Task: estimate the HSE06 result for Ca2F6Pb in Immm.
Answer: computed band gap 6.28 eV

Task: estimate the PBE result for LaMg3NiIn in Cmcm.
Answer: enthalpy of formation -0.23 eV/atom

Q: What does r2SCAN give for GeScTi in P4/nmm?
A: The volume is 18.6 Å³/atom.

Q: What does HSE06 give for Si(OH)F3 in Pc?
A: The computed smallest valence-to-conduction band separation at the same k-point is 8.80 eV.

Task: estimate the r2SCAN result for Ga7N9Zr3 in P3m1.
Answer: net magnetization 0.00 μ_B/atom

Q: What does r2SCAN give for NaAuS2 in P4/mbm?
A: The enthalpy of formation is -0.57 eV/atom.

Q: What does r2SCAN give for Zr5Si3S in P63/mcm?
A: The mass density is 5.78 g/cm3, the cohesive energy is 6.16 eV/atom and the DOS at the Fermi level is 0.339 per eV per atom.

Task: estimate the PBE result for Mg2Se5Zn3 in R3m.
Answer: enthalpy of formation -0.92 eV/atom

Q: What does r2SCAN give for ZnBe2S3 in Imm2?
A: The mass density is 3.11 g/cm3, the E_hull (compound itself excluded from the hull) is 17 meV/atom and the cohesive energy is 4.11 eV/atom.

Task: estimate the r2SCAN result for Cd3AsSeCl in Cm.
Answer: conduction-band effective mass 0.12 m0

Task: estimate the a calculation of effective masses (r2SCAN on HSE06+D3's structure, without spin-orbit coupling) result for Cd2I7La in C2/m.
Answer: mh* along the lightest direction 1.69 m0, hole effective mass in the heaviest direction 3.34 m0, VB1–VB2 splitting at the VBM 0.26 eV, minimum CB to CB+1 separation ΔE_min around the CBM 0.09 eV, smallest energy separation to the next band among states near the valence band maximum 0.09 eV and energy separation between the CBM and the opposite-spin conduction band edge 0.00 eV

Task: estimate the r2SCAN result for NaBa3N in P63/mmc.
Answer: ρel-ph (T = 300 K, lowest-resistivity direction) 33.86 μΩ-cm, resistivity anisotropy ρ_max/ρ_min 1.49, ρph(77 K) from Ziman's formula with r2SCAN 8.02 μΩ-cm, temperature coefficient of the phonon-limited resistivity at 300 K in r2SCAN 0.35 % per K, Drude momentum relaxation time at T = 300 K calculated with r²SCAN 17.7 fs and r2SCAN plasma frequency 2.69 eV

Task: estimate the linear response in PBEsol result for AlCSc in Cmcm.
Answer: EPC constant λ 0.14

Task: estimate the PBEsol result for KThSe4 in Cmmm.
Answer: enthalpy of formation -1.20 eV/atom

Task: estimate the r2SCAN+rVV10 result for CNNbO3 in P2_1.
Answer: wavenumber of the softest optical phonon 37 cm-1, highest zone-centre vibrational frequency including the LO shift 2342 cm-1 and total hyperbolic bandwidth 667 cm-1

Task: estimate the r2SCAN+rVV10 result for As3Ba5 in P6_3/mcm.
Answer: enthalpy of formation -1.29 eV/atom

Q: What does r2SCAN give for full-Heusler MgPd2Sb?
A: The volume is 17.1 Å³/atom.

Task: estimate the r2SCAN+rVV10 result for C2N2S3Zr in P-1.
Answer: volume 21.1 Å³/atom

Task: estimate the r2SCAN+rVV10 result for AgI2Tl in I4/mcm (remark: without LO-TO splitting).
Answer: highest-frequency Γ mode without LO–TO splitting 133 cm-1

Q: What does rev-vdW-DF2 give for F5I2OTa in Cm?
A: The volume is 22.0 Å³/atom.

Task: estimate the an optimally tuned hybrid (PBE-based, with a spin-orbit correction) result for cubic cesium silver bismuth bromide.
Answer: excess of the minimum direct energy gap over Eg as predicted by the optimally tuned hybrid 0.60 eV

Task: estimate the r2SCAN+D4 result for TiNbS6 in Pm.
Answer: enthalpy of formation -1.06 eV/atom

Task: estimate the HSE06 result for tungsten disulfide in R-3m.
Answer: computed smallest valence-to-conduction band separation at the same k-point 2.28 eV
Measurements on WS2 (P63/mmc) find a smallest direct gap of 2.0 eV (300 K, A exciton transition energy, exciton binding not added).

Q: What does r2SCAN give for BBiHf2 in P6_3/mmc?
A: The volume is 19.2 Å³/atom.